{"formula": "β-Si3N4(10-10) with NH2 and NH coverages of 4.5 and 4.5 nm⁻²", "case": "etch step (*N)3Si(NH2) + HF(g) + HF(g) → (*N)2SiF(NH2) + *NH + HF(g) (HF breaking the Si-N back bond, with a second HF as the proton's relay), 1.32 nm² cell", "xc": "HSE06-D3(BJ)//r²SCAN+rVV10", "remark": "not checked against measurements", "reaction energy ΔE_r (free reactants → free products) [eV]": -0.31, "energy of the separated products relative to the separated reactants for the best site found [eV]": -0.64, "reaction energy ΔE_r (free reactants to adsorbed products, desorption excluded) [eV]": -1.19}
{"formula": "the reaction CH3C(CH3)CHC(CH3)CH3* → Hdmpd* + H* on Ru(10-15)", "case": "Hdmpd: 2,4-dimethyl-1,3-pentadiene", "xc": "optB88-vdW//rev-vdW-DF2", "remark": "not checked against measurements", "reaction energy relative to isolated adsorbed species, without coadsorbate interactions [eV]": -0.57}
{"formula": "bond-breaking step that turns adsorbed SiFI3 into adsorbed SiFI2 plus iodine adatom on Co/Si-terminated CoSi(100)", "xc": "RPBE//rev-vdW-DF2", "remark": "not checked against measurements", "reaction energy relative to isolated adsorbed species, without coadsorbate interactions [eV]": -0.65}
{"formula": "the reaction CH3CH2CH3* → CH3CHCH3* + H* on Al-terminated Al3Ti(110)", "xc": "optB88-vdW//rev-vdW-DF2", "remark": "not checked against measurements", "reaction energy relative to isolated adsorbed species, without coadsorbate interactions [eV]": 0.54}
{"formula": "HCN(ads) → CH(ads) + N(ads) on Si-terminated IrSi(011) (axes b < a < c)", "xc": "optB88-vdW//rev-vdW-DF2", "remark": "not checked against measurements", "reaction energy relative to isolated adsorbed species, without coadsorbate interactions [eV]": 1.43}
{"formula": "bare copper(111)", "case": "reaction Et2S2 → C2H5S* + C2H5S* (Et2S2 = diethyl disulfide), 0.88 nm² cell", "xc": "r²SCAN+rVV10", "remark": "not checked against measurements", "reaction energy before product desorption, relative to the separated reactants [eV]": -2.94}
{"formula": "step with initial state CO* and final state C* + O* on Mo (321)", "xc": "optB88-vdW//rev-vdW-DF2", "remark": "not checked against measurements", "reaction energy relative to isolated adsorbed species, without coadsorbate interactions [eV]": -1.36}
{"formula": "*Mo(NH3)Cl → *MoCl + *NH3 on β-Mo2N(001) (Mo/N-terminated)", "xc": "optB88-vdW//rev-vdW-DF2", "remark": "this method puts whole depositions too far uphill; the program warned about an electronic state", "reaction energy relative to isolated adsorbed species, without coadsorbate interactions [eV]": -0.12}
{"formula": "bare tungsten(110)", "case": "reaction Hf(NMe2)4 → C8H23HfN4* + H* (by C-H scission; Hf(NMe2)4 = tetrakis(dimethylamido)hafnium) at a full inhibitor layer of pyrrole (bound by pyrrole → C4H4N* + ½ H2; 4.7 per nm²), 1.48 nm² cell", "xc": "rev-vdW-DF2//r²SCAN+rVV10", "remark": "not checked against measurements; a product has no bond to the surface, and might desorb", "reaction energy before product desorption, relative to the separated reactants [eV]": 0.12}
{"formula": "(0001)-oriented 4H-SiC whose topmost Si atoms each carry one chemisorbed H", "case": "reaction Si-H* + SiMe3(NMe2) → Si-SiMe3* + HNMe2 (SiMe3(NMe2) = (dimethylamino)trimethylsilane), 0.98 nm² cell", "xc": "HSE06-D3(BJ)//r²SCAN+rVV10", "remark": "not checked against measurements; on the hexagonally stacked one of this polytype's two terraces", "reaction energy before product desorption, relative to the separated reactants [eV]": 0.17, "net reaction energy with reactants and products at infinite separation [eV]": 0.52, "by-product desorption energy [eV]": 0.35}
{"formula": "the reaction Ni(iPr-amd)* → Ni* + iPr-amd* on Si-terminated NiSi2(111)", "case": "iPr-amd: N,N'-diisopropylacetamidinate", "xc": "rev-vdW-DF2", "remark": "this method puts whole depositions too far uphill", "reaction energy relative to isolated adsorbed species, without coadsorbate interactions [eV]": 0.51}
{"formula": "splitting of chemisorbed HCO into adsorbed CO and a hydrogen adatom on Si-terminated C54-type TiSi2(111)", "xc": "rev-vdW-DF2", "remark": "not checked against measurements", "reaction energy relative to isolated adsorbed species, without coadsorbate interactions [eV]": -0.15}